We ran optB88-vdW on rev-vdW-DF2 geometries on an ordered monolayer of the carboxylic acid C5H10O2 (R-COOH → RCOO* + ½ H2, R = butyl) on bare Ir(111) surface (coverage 4.49 molecules nm⁻², 2 per surface cell) (remark: not checked against measurements; noisy by about 0.05 eV) and found that its work function of the uncoated surface is 5.77 eV. When gaseous Mo(NCMe)2⁺ (sextet, rearranged, cation of: bis(acetonitrile)molybdenum) is calculated with ωB97X-D3(BJ), the zero-point energy is 2.564 eV. When the reaction Mn* + 2 Cl* + 2 H2O(g) → Mn vacancy + Mn(OH)2(g) + 2 HCl(g) at a top Mn atom (originally bonded to 5 Cl) on MnCl2(10-14) (lateral cell area of 1.58 nm²) is calculated with ωB97M-V//r2SCAN+rVV10 (remark: r2SCAN+rVV10 missed its lab check on which materials etch), the overall reaction energy per atom removed is 4.96 eV. When a surface Ti atom (bonded to 8 Si, and to Cl and W of the adsorbate; level with the adsorbate-free surface's top heavy atom; one of 2 alike) beside reacted WCl6 (split into Cl3W (on Si and Ti) and 3 × Cl (on Ti)) on clean C54 TiSi2(001) surface (0.64 nm⁻² coverage) is calculated with r2SCAN ΔSCF on r2SCAN+rVV10 geometries (remark: its lab check passed, but had no case like this; the thin slab distorts; the surface is metastable, as it has a lower form; other products may be lower), the core-level Ti 2p3/2 binding-energy shift (relative to the substrate's own line) is 0.63 eV, the initial-state part of the Ti 2p3/2 shift (relative to the substrate's own line) is 0.91 eV and the final-state (screening) part of the Ti 2p3/2 shift (relative to the substrate's own line) is -0.28 eV. We ran HSE06 on F on O's site next to Zn on In's site in bixbyite In2O3 (space group Ia-3) (charge +1, spin 1/2, on the In site with 6 O at a mean 2.19 Å, about C1 symmetry, nucleus: In with 6 O at 2.12 to 2.26 Å, 3.86 Å from the atom with the most spin) (remark: the isotropic part lacks core polarization) and found that its principal ¹¹⁵In hyperfine value (smallest in size) is -62.4 MHz, its principal ¹¹⁵In hyperfine value (middle in size) is -63.2 MHz and its principal ¹¹⁵In hyperfine value (largest in size) is -65.3 MHz. We ran HSE06 (relaxed in HSE06) on F occupying the oxygen site in amorphous 1:4:1 In-Ga-Zn oxide (avg. over sites) (remark: a learned potential made the glass; not checked against measurements; a lower hop is often missed; one hop doesn't show how mobile it is) and found that its lowest single-hop barrier (charge +1, F moves to another place) is 1.58 eV. When an O atom (bonded to 1 In and 3 Zn; 3.62 Å from the defect) at an O vacancy (charge 0; the missing O was bonded to 3 In and 1 Zn; nearest metals In at 1.7 Å, In at 2.2 Å, Zn at 2.3 Å, In at 2.7 Å and Zn at 3.4 Å) in amorphous In-Zn mixed oxide with a molar In-to-Zn ratio of 2:1 is calculated with r²SCAN (remark: not checked against measurements; a learned potential made the glass; it may ionize in a larger cell; with the core hole its sign may differ), the initial-state O 1s binding-energy shift (relative to its element's mean in the defect-free film) is 0.06 eV and the initial-state O 1s binding-energy shift (relative to the same atom without the defect) is -0.17 eV. We ran r2SCAN+rVV10 on HfO2 (Pbcn, SG 60) with beryllium at 3.12% of cation sites, charge neutrality being kept by oxygen vacancies at 1.56% of oxygen sites (coherent with the (001) plane of the polar phase at -2% biaxial strain, in its own most stable orientation, one SQS supercell (Hf31BeO63)) (remark: not checked against measurements) and found that its shortest edge of the pseudocubic cell is 4.932 Å, its middle edge of the pseudocubic cell is 5.127 Å and its longest edge of the pseudocubic cell is 5.696 Å. When the reaction WO2Cl2* → WO2Cl* + Cl* on Si-terminated tetragonal WSi2(112) precovered with 12.9 O per nm² (1.24 nm² cell) is calculated with harmonic transition-state theory on rev-vdW-DF2 (remark: this method missed its lab check on clean surfaces' barriers; the surface itself rearranges; an adsorbed state may be short-lived; it may split as it lands; may include a further rebuilding of the surface), the log10 of the forward rate constant in s⁻¹ (200 °C) is 0.3, the log10 of the forward rate constant in s⁻¹ (300 °C) is 2.4 and the log10 of the forward rate constant in s⁻¹ (400 °C) is 3.8. We ran GGA-PBEsol on Cl diffusion along the Σ5 (001) twist grain boundary in bcc Mo (remark: the same calculation in r2SCAN missed its lab check) and found that its activation energy including any defect formation (along [310]) is 1.47 eV, its activation energy including any defect formation (along [-130]) is 1.47 eV, its activation energy in the easiest direction minus the bulk's is -1.69 eV and its activation energy in the easiest direction minus the bulk's, plus the segregation energy is -3.58 eV. We ran binary-encounter-Bethe (BEB) theory on Hartree-Fock orbitals with an ωB97M-V threshold on gaseous Pt(CO)3(CNMe) (name: tricarbonyl(methyl isocyanide)platinum) (remark: not checked against measurements) and found that its electron-impact ionization rate coefficient (Maxwellian electrons, kT = 2 eV) is 6.1e-16 m³/s, its electron-impact ionization rate coefficient (Maxwellian electrons, kT = 3 eV) is 4e-15 m³/s, its electron-impact ionization rate coefficient (Maxwellian electrons, kT = 5 eV) is 2.3e-14 m³/s and its electron-impact ionization rate coefficient (Maxwellian electrons, kT = 10 eV) is 1.2e-13 m³/s. When one impact of a neutral 5 eV F atom on Si(100)-(2×1), with one F on each dimer atom (incident along the normal, on a line that passes 1.31 Å from Si 2.5 Å below the top and 0.63 Å from Si 3.9 Å below the top, slab at 0 K, depths below the host's highest atom, negative above it) is calculated with r2SCAN molecular dynamics (remark: one trajectory, not a mean), the distance from the projectile to its nearest atom (at 1.2 fs) is 2.86 Å, the distance from the projectile to its nearest atom (at 9.9 fs) is 2.48 Å, the distance from the projectile to its nearest atom (at 18.5 fs) is 2.21 Å, the distance from the projectile to its nearest atom (at 27 fs) is 2.13 Å, the distance from the projectile to its nearest atom (at 35.4 fs) is 2.29 Å and the distance from the projectile to its nearest atom (at 43.3 fs) is 2.63 Å. When a S–C defect pair (S(O)–C(O)) in monoclinic hafnium dioxide (charge +1, spin 1/2, on the O site with 3 Hf at a mean 2.08 Å and the O site with 3 Hf at a mean 2.08 Å, about C1 symmetry, nucleus: S with 1 C at 1.72 Å and 4 Hf at 2.42 to 3.06 Å, part of the defect, 1.72 Å from the atom with the most spin) is calculated with HSE06 (remark: the isotropic part lacks core polarization), the isotropic ³³S hyperfine coupling a is -4.44 MHz and the axial ³³S hyperfine coupling b (A∥ = a + 2b) is 10.3 MHz. We ran transition-state theory on rev-vdW-DF2//r2SCAN+rVV10 on the reaction O-H* + O-SnBr3* → (O)2SnBr2* + HBr (later ligand exchange; following O-H* + SnBr4 → O-SnBr3* + HBr; the grafted Sn is bonded to one O of the surface) on amorphous SiO2 with 4.1 OH per nm² (1.45 nm² cell) (remark: r2SCAN+rVV10 missed its lab check on barriers; one patch of a glass that a learned potential made) and found that its log10 of the rate constant of crossing the barrier in s⁻¹ (100 °C) is -2.7, its log10 of the rate constant of crossing the barrier in s⁻¹ (200 °C) is 0.5, its log10 of the rate constant of crossing the barrier in s⁻¹ (300 °C) is 2.6 and its log10 of the rate constant of crossing the barrier in s⁻¹ (400 °C) is 4.0. We ran binary-encounter-Bethe (BEB) theory on G0W0 levels//ωB97X-D3(BJ) on gaseous InMeCl (name: chloro(methyl)indium) (remark: not checked against measurements) and found that its electron-impact ionization rate coefficient (Maxwellian electrons, kT = 2 eV) is 4.9e-16 m³/s, its electron-impact ionization rate coefficient (Maxwellian electrons, kT = 3 eV) is 3.4e-15 m³/s, its electron-impact ionization rate coefficient (Maxwellian electrons, kT = 5 eV) is 1.9e-14 m³/s and its electron-impact ionization rate coefficient (Maxwellian electrons, kT = 10 eV) is 8.9e-14 m³/s. We ran harmonic transition-state theory on RPBE//rev-vdW-DF2 on the reaction HI* → H* + I* on Ru(0001) precovered with 1.3 dmpd per nm² (1.59 nm² cell, dmpd: 2,4-dimethylpentadienyl) (remark: an adsorbed state may be short-lived; the saddle is mainly another motion than the bond's breaking) and found that its log10 of the forward rate constant in s⁻¹ (200 °C) is 10.7, its log10 of the forward rate constant in s⁻¹ (300 °C) is 11.1 and its log10 of the forward rate constant in s⁻¹ (400 °C) is 11.3. We ran LAK on r2SCAN geometries on an O atom (bonded to 4 Zn at 1.96 to 2.00 Å) in amorphous Ga-Zn mixed oxide with a molar Ga-to-Zn ratio of 1:2 (no defects, quench #4) (remark: such values missed their lab check; a learned potential made the glass) and found that its quadrupole coupling C_Q of ¹⁷O is 2.14 MHz. We ran RPBE//rev-vdW-DF2 on *CH3I → *CH3 + *I on NiAl(100) (Al-terminated) (remark: not checked against measurements) and found that its reaction energy (each species adsorbed separately) is -2.28 eV. We ran HSE06 ΔSCF on an added N atom (bonded to 1 Si at 1.78 Å, 1 Zn at 2.04 Å and 2 In at 2.07 to 2.13 Å; 1.3 Å into the amorphous InGaZnO4 from the interface) at an O vacancy with 2 N in place of 2 O beside it (charge 0; 1.0 Å into the amorphous InGaZnO4 from the interface) in a stack of a-SiO2 on a-InGaZnO4 (remark: atoms' shifts narrowly missed their lab check; one small model of the interface; includes a wider rearrangement of the stack) and found that its core-level N 1s binding energy (from the valence band maximum of amorphous InGaZnO4, calibrated to one measured line) is 394.15 eV. We ran r2SCAN+rVV10 on Ga on Pb's site in rock-salt PbSe (space group Fm-3m) and found that its distance from the Ga atom to its nearest neighbour, Se (charge +1) is 2.43 Å and its displacement of the Ga atom from the lattice site (charge +1) is 0.71 Å. When h-BN (monolayer, free-standing), defect: Fe_B is calculated with r2SCAN+rVV10 (remark: depends on the cell's size; a lower bound, as the guest's own compounds aren't counted; not checked against measurements), the formation energy when neutral (B-rich, with Fe from bcc Fe) is 6.12 eV and the formation energy when neutral (N-rich, with Fe from bcc Fe) is 3.44 eV. When a single Au adatom on Cu(110) under 3% of biaxial compression is calculated with transition-state theory on PBEsol with r2SCAN+rVV10's prefactor (remark: not checked against measurements; the prefactor is assumed, and may be tenfold off), the rate per path of exchange with a surface atom (25 °C) is 9.3e+07 s⁻¹, the rate per path of exchange with a surface atom (100 °C) is 6.6e+08 s⁻¹, the rate per path of exchange with a surface atom (250 °C) is 6.1e+09 s⁻¹ and the rate per path of exchange with a surface atom (400 °C) is 2.1e+10 s⁻¹. When a Ti–Na defect pair (Ti(Mg)–Na(Mg)) in MgO (magnesia) (charge -1, spin 1, about C2v symmetry, nucleus: O with 5 Mg at 2.03 to 2.10 Å and 1 Ti at 2.20 Å, 2.2 Å from the atom with the most spin, mean of 2 alike) is calculated with HSE06, the principal ¹⁷O hyperfine value (smallest in size) is -0.36 MHz, the principal ¹⁷O hyperfine value (middle in size) is -0.61 MHz, the principal ¹⁷O hyperfine value (largest in size) is 4.65 MHz and the core-polarization part of the isotropic ¹⁷O hyperfine coupling is 1.57 MHz. We ran r²SCAN on H in an interstitial position in ZnTe (zinc telluride) (charge +1, C3v symmetry, local vibrational mode: the 2nd highest of 2, a bend or wag of H across its bonds to Te and Zn, 2-fold degenerate) (remark: less sure, as it changed much with one k-point) and found that its harmonic wavenumber is 322 cm-1 and its harmonic wavenumber (D in place of the defect's H) is 241 cm-1.